Simulation summary

With r2SCAN, we obtain for Zr segregant at the coincidence interface between Rh(111) and β-Si3N4(0001) (area per solute 1.56 nm², supercell with 25:3 surface cells, rotation angle 30°, in-plane strains in Si3N4 of 2% and 2%) (remark: not checked against measurements; an idealized interface, with no sites tried inside the Si3N4) an E_seg,min (from a bulk Rh substitutional site, negative if bound) of -1.19 eV.
Calculations on interfacial Ni in the Rh(111)/N-TaN(0001) coincidence interface (N-terminated TaN, WC structure type) (area per solute 1.00 nm², supercell with 16:13 surface cells, rotation angle 13.9°, in-plane strains in TaN of 1.5% and 1.5%) with PBEsol (remark: not checked against measurements; an idealized interface, with no sites tried inside the TaN) yield an E_seg,min (from a bulk Rh substitutional site, negative if bound) of -0.43 eV.
With r2SCAN, we obtain for manganese at the coincidence-lattice interface of rhodium (111) with the oxygen-terminated (0001) face of α-quartz SiO2 (most stable interstitial site, 0.81 nm² per solute atom, 13:4 coincidence of surface unit cells, 13.9° in-plane rotation, strain in SiO2 of -1.5% and -1.5%) (remark: not checked against measurements; an idealized interface, with no sites tried inside the SiO2) a segregation energy ΔE_seg from a bulk Rh substitutional site (negative if bound) of -0.67 eV.
With r2SCAN, we obtain for Ag at the Σ9 (114)[1-10] symmetric tilt grain boundary in fcc Rh (substituting on the most compressed Rh site, one solute atom per 1.23 nm²) (remark: this method missed its lab check) a segregation energy ΔE_seg from a bulk Rh substitutional site (negative if bound) of 0.02 eV.
With PBEsol, we obtain for In at the coincidence interface of Rh(111) with Ti-terminated TiN(111) (one solute atom per 1.00 nm², matched at 16:13 surface cells, rotated by 13.9°, TiN strained by -0.4% and -0.4%) (remark: not checked against measurements; an idealized interface, with no sites tried inside the TiN) an E_seg,min (from a bulk Rh substitutional site, negative if bound) of -0.26 eV.